With optB88-vdW//rev-vdW-DF2, we obtain for the reaction Ru(chd)(CO)3* + O* → Ru(CO)3* + cyclo[CH(O)CH2CH2CHCHCH]* on Ru(10-15) (chd: 1,3-cyclohexadiene) (remark: this method puts whole depositions too far uphill) a reaction energy E_rxn, non-interacting separate adsorbates of -0.50 eV.

Calculations on the elementary step CCCCC* → CCC* + C2* on Si-terminated IrSi(011) (b < a < c setting) with RPBE//rev-vdW-DF2 (remark: not checked against measurements) yield a reaction energy E_rxn, non-interacting separate adsorbates of 0.49 eV.